{"formula": "the reaction Ni(tmeda)Cl2(g) + 6 SiH3Cl(g) → NiSi2(s) + tmeda(g) + 4 SiCl2(g) + 9 H2(g)", "case": "tmeda: tetramethylethylenediamine", "xc": "CCSD(T) with measured sublimation enthalpies and rev-vdW-DF2's formation energy of the solid", "change in enthalpy on reaction, ΔH, at 298 K [eV]": 4.25}
{"formula": "hydroxyl-terminated m-HfO2 (-111), 2.3 terminal plus 2.3 bridging OH per nm², at a HCl coverage of 3.1 per nm²", "case": "removal of one surface atom as H2O(g), 1.31 nm² slab cell", "xc": "rev-vdW-DF2//r²SCAN+rVV10", "remark": "not checked against measurements; a rebuilt layer, which a real surface needn't reach; an upper bound", "lowest removal energy found among the sites, with any ligands supplied by the surface [eV]": 1.19}
{"formula": "a-InGaZnO (In:Ga:Zn = 5:1:6)", "case": "In atom (neighbours O at 2.03, 2.09, 2.10, 2.16 and 2.37 Å; nearest metal In at 3.09 Å; 2.66 Å from the defect) at interstitial H (charge +1; as a hydroxyl; nearest metals In at 2.6 Å, In at 2.6 Å, In at 2.7 Å, In at 2.8 Å and Zn at 3.5 Å)", "xc": "HSE06 on r²SCAN geometries", "remark": "such values missed their lab check, which had only other elements; a learned potential made the glass; includes a lasting rearrangement of the glass", "¹¹⁵In NMR quadrupolar coupling parameter C_Q [MHz]": -283, "asymmetry ηQ of the quadrupole coupling tensor": 0.51}
{"formula": "ferroelectric Pca2_1 HfO2(001) film sandwiched between W(110) electrodes under short-circuit conditions", "case": "6 cation planes thick, bcc W strained to fit the film, abrupt single-domain model, polarization counted from cubic fluorite, at the interface that the polarization points away from", "xc": "r²SCAN+rVV10", "remark": "not checked against measurements", "areal number density of film O to electrode W contacts [per nm²]": 19.1, "length of the shortest contact between oxygen in the film and tungsten in the electrode [Å]": 2.06, "mean contact distance d(O_film–W_electrode) [Å]": 2.18, "areal number density of film Hf to electrode W contacts [per nm²]": 28.0, "length of the shortest contact between hafnium in the film and tungsten in the electrode [Å]": 2.93, "mean contact distance d(Hf_film–W_electrode) [Å]": 3.44}